Calculated properties

Cs2LiSb (#63) by r2SCAN meta-GGA => calculated band gap 1.34 eV
ScAs3S6 (#11), P at the As position (site 1 of 3), substitution level 1/12 by r2SCAN+D3(BJ) (remark: doubtful: the cells may differ in a second way, such as a distortion that only some of them made, so their differences needn't come from the stated change) => ΔE_sub 0.14 eV
NbWMo2Se8 (#44), neutral W-on-Se antisite defect (site 2 of 4), supercell size: 24 atoms, reference: pure elements by rVV10 => E_f 4.98 eV
Ta3Sn (#123), neutral Ta monovacancy (site 1 of 2), in the tin-rich limit, using a cell of 32 atoms by DFT-LDA (remark: doubtful: it includes the strain energy of another functional's geometry) => E_f 2.82 eV
Ga3N2As (P3m1), Cd substituting for Ga (site 3 of 6), 1 in 18 by HSE06 hybrid DFT => average DOS within approximately ±0.4 eV of the Fermi level 0.054 states/eV per atom
TiNbWN3 (P3m1), neutral N vacancy (next to 3 Nb and 3 Ti), 24-atom cell, from the pure elements by GAM => E_f 3.01 eV
PbRuTeO6 (#149) by PBEsol+DMFT => max. long-lived d moment (PM state) 1.610 μ_B, maximum instantaneous local moment of a d shell 2.028 μ_B
CaAgCu3Ni (Cm) by SevenNet-0 (machine-learned potential) => Debye temperature ΘD from the average sound velocity 294.5 K
CaMnCl6, neutral Cl vacancy in a sheet, 32-atom cell by r2SCAN meta-GGA => calculated maximum gap around the Fermi energy 1.052 eV, calculated electronic gap between occupied and empty levels 1.052 eV
CaBi2O6 (#162) by HSE06 hybrid DFT => me* 0.37 m₀
Mn2Bi3(0001) (#167), 8.7 Å thick film by r2SCAN meta-GGA => vacuum work function 4.00 eV
SrIrSi (#198) by r2SCAN meta-GGA => V/N 22.7 Å^3/atom
ordered Cd0.8Zn0.2S0.6Se0.4(010) (#8), 4.1 Å thick film by vdW-DF-cx => ionization potential 5.96 eV
HfFeCoGa (#216), Zn at the Ga position, substitution level 1/8 by r2SCAN meta-GGA => average DOS within approximately ±0.4 eV of the Fermi level 0.537 states/eV per atom
AgAuIn4 (#97) by PET-OMat-S (machine-learned potential) => bulk modulus 54 GPa
ordered Cd0.8Zn0.2Se0.4Te0.6 (#5), Sb at the Te position (site 3 of 3), substitution level 1/9 by SOGGA (remark: doubtful) => total magnetization of the cell 0.160 μ_B, largest local spin magnetic moment μ_spin 0.023 μ_B
ScCu4P2, (11-20)-cut slab, ≈8-Å-thick layer with the outermost Cu substituted by Co, indices in the ordered crystal's lattice basis by DFT (PBEsol) => vacuum work function 4.54 eV
BaNi2V2O8 (#148) by HSE06 hybrid DFT => cell parameter a 5.006 Å, c lattice constant 23.01 Å [measured: a = 5.028, c = 22.345 Å]
Hf5TiN5 (#12) by r2SCAN meta-GGA => V/N 12.3 Å^3/atom
Ca4Ru2CoIrSn8 (#8) by MACE-MPA-0 (machine-learned potential) => E_form -0.45 eV per atom
ordered Hg0.5Zn0.5S0.5Se0.5 (#17), Te at the Se position, with 12.5% tellurium by DD-RSH-CAM => calculated maximum gap around the Fermi energy 1.333 eV, calculated electronic gap between occupied and empty levels 1.333 eV
ZrTaSe4 (#164) by HISS => average DOS within approximately ±0.4 eV of the Fermi level 0.285 states/eV per atom
YTi3O6 (#146) by PBEsol+DMFT => max. long-lived d moment (PM state) 0.496 μ_B, maximum instantaneous local moment of a d shell 1.392 μ_B, effective mass enhancement 1.725
CdSn5Te2S4 (#12) by r2SCAN meta-GGA => Te–neighbour distance averaged over the 6 closest atoms 3.089 Å, S–neighbour distance averaged over the 6 closest atoms 2.939 Å